formula  space group  system  method  V$_{rel}$ (q = 0) [Å3]  min. slope of formation energy vs. (001) biaxial tensile strain across orientational variants of the defect, charge 0 [meV/%]  maximum dE_f/dε over defect orientations for biaxial tensile strain in the (001) plane, charge state 0 [meV/%]  strain sensitivity of the defect formation energy under [110] uniaxial tensile stress, signed minimum over orientations (q = 0) [meV/%]  maximum ∂E$_{form}$/∂ε over orientations, uniaxial tension along [110] with lateral relaxation, charge state 0 [meV/%]
diamond-cubic Ge  Fd$\bar{3}$m, No. 227  In–H defect pair ($\mathrm{In_{Ge}}$–$\mathrm{H_{i}}$), in its lowest form at each charge  DD-r2SCAN  20.7  -127  -117  -69  -56